{"formula": "ErS2 (erbium sulfide)", "sg": "P21/c, no. 14", "case": "at 300 K", "xc": "r2SCAN meta-GGA", "wavenumber below which vibrational modes carry 50% of the heat current [cm-1]": 48, "wavenumber below which vibrational modes carry 90% of the heat current [cm-1]": 133}
{"formula": "orthorhombic SnS", "sg": "Pnma, no. 62", "xc": "r²SCAN+rVV10", "mean on-site interatomic force constant (IFC) for Sn [N/m]": 81, "mean on-site interatomic force constant (IFC) for S [N/m]": 83}
{"formula": "hexagonal WC", "sg": "P-6m2, no. 187", "case": "p-type transport", "xc": "r²SCAN + SOC", "remark": "The undoped crystal's own electrons and holes change the coefficient by 10 μV/K or more up to 10²¹ per cm³ at 300 K, up to 10²¹ at 600 K and up to 10²¹ at 900 K, and the second set's often at heavier doping and lower temperature too. Those values hang on the overlap, and on giving electrons and holes the same relaxation time. r2SCAN can close a real gap. HSE06 gives these bands no gap", "thermoelectric power at 900 K and a carrier density of 1e+18 cm⁻³ [μV/K]": 30, "thermoelectric power at 900 K and a carrier density of 1e+19 cm⁻³ [μV/K]": 30, "thermoelectric power at 900 K and a carrier density of 1e+20 cm⁻³ [μV/K]": 30, "thermoelectric power at 900 K and a carrier density of 1e+21 cm⁻³ [μV/K]": 35}
{"formula": "Zn3ScGaO6 (zinc scandium gallium oxide)", "sg": "R3m, no. 160", "xc": "r2SCAN meta-GGA", "root-mean-square displacement of zinc along the c axis at 298 K [Å]": 0.081, "r.m.s. amplitude of thermal vibration of Zn transverse to the c-axis at T = 298 K [Å]": 0.082, "root-mean-square displacement of scandium along the c axis at 298 K [Å]": 0.082, "r.m.s. amplitude of thermal vibration of Sc transverse to the c-axis at T = 298 K [Å]": 0.062, "root-mean-square displacement of gallium along the c axis at 298 K [Å]": 0.077, "r.m.s. amplitude of thermal vibration of Ga transverse to the c-axis at T = 298 K [Å]": 0.064}
{"formula": "BaSr3S4 (barium strontium sulfide)", "sg": "P4/mmm, no. 123", "xc": "r²SCAN+rVV10", "highest phonon frequency ω_max [cm-1]": 291, "zone-center wavenumber νLO of the highest longitudinal mode [cm-1]": 291, "average phonon wavenumber [cm-1]": 153, "Debye characteristic temperature from the first moment of the phonon spectrum [K]": 293, "maximum phonon gap width Δω_max [cm-1]": 0, "zero-point vibrational energy (ZPVE) [meV/atom]": 28.4}
{"formula": "NdOBr", "sg": "P4/nmm, no. 129", "case": "p-type transport", "xc": "HSE06 hybrid DFT", "thermoelectric power at 900 K and a carrier density of 1e+18 cm⁻³ [μV/K]": 795, "thermoelectric power at 900 K and a carrier density of 1e+19 cm⁻³ [μV/K]": 597, "thermoelectric power at 900 K and a carrier density of 1e+20 cm⁻³ [μV/K]": 400, "thermoelectric power at 900 K and a carrier density of 1e+21 cm⁻³ [μV/K]": 211}
{"formula": "CuGa3P2Se2", "sg": "P-4m2, no. 115", "case": "electrons in the conduction band", "xc": "HSE06 + SOC", "thermoelectric power at 600 K and a carrier density of 1e+18 cm⁻³ [μV/K]": -439, "thermoelectric power at 600 K and a carrier density of 1e+19 cm⁻³ [μV/K]": -260, "thermoelectric power at 600 K and a carrier density of 1e+20 cm⁻³ [μV/K]": -128}
{"formula": "FeSbO4", "sg": "Cmmm, no. 65", "case": "at 300 K", "xc": "r²SCAN+U", "κ_lat (a axis) [W m-1 K-1]": 27, "b-axis lattice thermal conductivity [W m-1 K-1]": 19, "lattice thermal conductivity along the c axis [W m-1 K-1]": 42}
{"formula": "Li2(BF4)F", "sg": "I41/amd, no. 141", "case": "p-type transport", "xc": "HSE06 + SOC", "remark": "The holes are so heavy that they may hop rather than move in bands, which the calculation assumes", "thermoelectric power at room temperature and a carrier density of 1e+18 cm⁻³ [μV/K]": 873, "thermoelectric power at room temperature and a carrier density of 1e+19 cm⁻³ [μV/K]": 675, "thermoelectric power at room temperature and a carrier density of 1e+20 cm⁻³ [μV/K]": 476, "thermoelectric power at room temperature and a carrier density of 1e+21 cm⁻³ [μV/K]": 277}
{"formula": "SrCaMgSbAs", "sg": "Cmc21, no. 36", "case": "at 300 K", "xc": "r²SCAN+rVV10", "lattice thermal conductivity κL of an individual 100 nm crystallite along the a axis [W m-1 K-1]": 2.7, "single-grain lattice thermal conductivity κl (b axis, 100 nm grain) [W m-1 K-1]": 1.5, "lattice thermal conductivity along the c axis within a single 100 nm grain [W m-1 K-1]": 1.7}
{"formula": "Cr2TiS4 (chromium titanium sulfide)", "sg": "C2/m, no. 12", "xc": "r2SCAN meta-GGA", "formation energy from the elements [eV per atom]": -1.2}
{"formula": "MoTe2 (molybdenum telluride)", "sg": "P-6m2, no. 187", "case": "electrons in the conduction band", "xc": "r²SCAN + SOC", "remark": "The undoped crystal's own electrons and holes change the coefficient by 10 μV/K or more up to 10¹⁸ per cm³ at 900 K, and the second set's often at heavier doping and lower temperature too. Those values hang on the gap, and on giving electrons and holes the same relaxation time. r2SCAN usually makes a gap too narrow. HSE06 gives these bands a gap of 1.25 eV", "max. power factor/τ (T = 300 K) [×10¹⁰ W/(m K² s)]": 31, "max. power factor/τ (T = 600 K) [×10¹⁰ W/(m K² s)]": 64, "max. power factor/τ (T = 900 K) [×10¹⁰ W/(m K² s)]": 83}